WC predicts that VCr3 (space group #225) (remark: doubtful: it includes the strain energy of another functional's geometry) has an enthalpy of mixing ΔH_mix with respect to pure Im-3m vanadium and Im-3m chromium of -67.88 meV per atom.